Calculated properties

[r2SCAN meta-GGA] CaMgSb2, (100) film, film thickness ca. 9 Å, Miller indices {100} in the underlying tetragonal lattice, Li substitution at the outermost Mg positions: work function φ = 3.93 eV